Calculated properties

1. amorphous In-Ga-Zn oxide (In:Ga:Zn = 3:1:2), Zn atom (with a share of the trapped electrons; neighbours O at 1.99, 2.01 and 2.08 Å; nearest metal In at 2.69 Å; 1.78 Å from the defect) at an O vacancy holding one H (charge -1; as H on metal; the missing O was bonded to 1 In and 2 Zn; nearest metals Zn at 1.8 Å, In at 1.9 Å, Zn at 1.9 Å, In at 3.1 Å and Ga at 3.5 Å): HSE06 ΔSCF on r²SCAN geometries (remark: not checked against measurements; a learned potential made the glass; it may ionize in a larger cell; metals trap two of the electrons, and in HSE06 such forms are almost never as stable as charge +1; without the cell's charged background, about 0.2 eV higher per unit of positive charge) core-level Zn 2p binding-energy shift (relative to its element's mean in the defect-free film) 0.12 eV